DFT results

one Al atom on an ideal, vacancy-free GaS ML membrane (freestanding), activated state for permeation through the membrane by r2SCAN+rVV10 → deformation energy of the sheet 3.06 eV
one Sn atom on free-standing pristine monolayer 1T-ZrS2, at the transition state for passing through by r2SCAN+rVV10 → deformation energy of the sheet 4.28 eV
one W atom on a free-standing trigonal-prismatic (1H) WS2 monolayer missing two adjacent S atoms from its upper face, activated state for permeation through the membrane by r2SCAN+rVV10 → deformation energy of the sheet 5.68 eV
one Rh atom on a free-standing graphene membrane with a H-terminated nanopore made by removing one six-membered ring, with 6 rim atoms bearing one H each, activated state for permeation through the membrane by r2SCAN+rVV10 → deformation energy of the sheet 3.43 eV
Ag adatom on monolayer 1H-MoS2 (free-standing, one S vacancy in the upper face) under 2% biaxial tension, activated state for permeation through the membrane by r2SCAN+rVV10 → deformation energy of the sheet 4.96 eV
lone indium atom on a free-standing one-layer 1T-SnS2 membrane with one missing S atom in the top face, activated state for permeation through the membrane by r2SCAN+rVV10 → deformation energy of the sheet 3.57 eV
one gallium atom on an unsupported, defect-free monolayer of 1T-PtS2, activated state for permeation through the membrane by r2SCAN+rVV10 → deformation energy of the sheet 4.99 eV
one Al atom adsorbed on 4% biaxially tensile-strained free-standing pristine monolayer 1H-MoS2, activated state for permeation through the membrane by r2SCAN+rVV10 → deformation energy of the sheet 5.20 eV
one W atom on a substrate-free 1H-MoS2 single layer with an isolated S vacancy in the upper atomic plane of S, activated state for permeation through the membrane by r2SCAN+rVV10 → deformation energy of the sheet 6.79 eV
Re adatom on a free-standing 1H-MoS2 monolayer with a V_S2 column vacancy (top and bottom S of the same column missing), activated state for permeation through the membrane by r2SCAN+rVV10 → deformation energy of the sheet 4.21 eV
one Pt atom on a free-standing GaSe monolayer missing one Se atom from its upper face, activated state for permeation through the membrane by r2SCAN+rVV10 (remark: the path crosses beside the opening) → deformation energy of the sheet 1.98 eV
lone lithium atom on a free-standing one-layer 1T-SnS2 membrane with one missing S atom in the top face, activated state for permeation through the membrane by r2SCAN+rVV10 → deformation energy of the sheet 1.85 eV
one Ca atom on a defect-free, freestanding hexagonal SiO2 bilayer, activated state for permeation through the membrane by r2SCAN+rVV10 → deformation energy of the sheet 0.46 eV
one Mg atom on free-standing monolayer 1H-NbS2 with one S vacancy in the upper face, at the transition state for passing through by rev-vdW-DF2 → deformation energy of the sheet 3.74 eV
single Ni adatom on a free-standing pristine 1H-WSe2 monolayer, activated state for permeation through the membrane by r2SCAN+rVV10 → deformation energy of the sheet 2.38 eV
lone nickel atom on a free-standing one-layer 1T-SnS2 membrane with one missing S atom in the top face, activated state for permeation through the membrane by r2SCAN+rVV10 → deformation energy of the sheet 0.35 eV
individual Cr atom on a free-standing 1H-MoSe2 membrane with a defect cut from its upper face by removing one Mo and three Se atoms bonded to it, activated state for permeation through the membrane by r2SCAN+rVV10 → deformation energy of the sheet 1.32 eV
one Ag atom on free-standing pristine monolayer h-BN, at 2% biaxial tension, activated state for permeation through the membrane by r2SCAN+rVV10 → deformation energy of the sheet 11.05 eV
one Pb atom on free-standing monolayer 1H-WS2 with a vacancy of one W and three of its S neighbours (cut from the upper face), at the transition state for passing through by r2SCAN+rVV10 → deformation energy of the sheet 2.77 eV
one Hf atom on a freestanding ML h-BN membrane with a double-vacancy (DV) defect, activated state for permeation through the membrane by r2SCAN+rVV10 → deformation energy of the sheet 1.60 eV
single Sn adatom on a free-standing pristine 1H-NbS2 monolayer, activated state for permeation through the membrane by rev-vdW-DF2 → deformation energy of the sheet 5.47 eV
one Fe atom on free-standing monolayer h-BN with a 21.8° tilt boundary of pentagons and heptagons, with B-B bonds, at the transition state for passing through by r2SCAN+rVV10 → deformation energy of the sheet 4.85 eV
Rh adatom on a free-standing 1T-PtSe2 monolayer with a nearest-neighbour Se divacancy across the layer, one vacancy in the top and one in the bottom face, activated state for permeation through the membrane by r2SCAN+rVV10 → deformation energy of the sheet 0.92 eV
one Mo atom on free-standing monolayer 1H-MoS2 with two neighbouring empty S columns, at the transition state for passing through by r2SCAN+rVV10 (remark: a lower path may be missing) → deformation energy of the sheet 2.80 eV
one Ag atom on free-standing pristine monolayer InSe, at the transition state for passing through by r2SCAN+rVV10 → deformation energy of the sheet 0.94 eV
one Bi atom on a free-standing trigonal-prismatic (1H) WS2 monolayer missing two adjacent S atoms from its upper face, activated state for permeation through the membrane by r2SCAN+rVV10 → deformation energy of the sheet 7.81 eV
Co adatom on a free-standing 1T-ZrS2 monolayer with a nearest-neighbour S divacancy across the layer, one vacancy in the top and one in the bottom face, activated state for permeation through the membrane by r2SCAN+rVV10 → deformation energy of the sheet 0.33 eV
one Li atom on free-standing monolayer GaSe with one Se vacancy in the upper face, at the transition state for passing through by r2SCAN+rVV10 → deformation energy of the sheet 1.08 eV
isolated Ne atom on a suspended pristine bilayer of hexagonal SiO2, transition-state structure for through-plane transport by r2SCAN+rVV10 → deformation energy of the sheet 0.01 eV, net spin moment 0.00 μB
one Ru atom on suspended single-layer 1H-MoSe2 with a vacancy cluster of one Mo plus its six nearest-neighbour Se atoms, activated state for permeation through the membrane by r2SCAN+rVV10 → deformation energy of the sheet 0.40 eV
free-standing h-BN monolayer with one B vacancy, the 3 atoms bordering it swapped for O, plus one Sc adatom, activated state for permeation through the membrane by r2SCAN+rVV10 → deformation energy of the sheet 3.82 eV
one Ne atom on free-standing graphene with a six-atom hole (one ring) whose 6 rim atoms each carry one H, at the transition state for passing through by r2SCAN+rVV10 → deformation energy of the sheet 0.20 eV, net spin moment 0.00 μB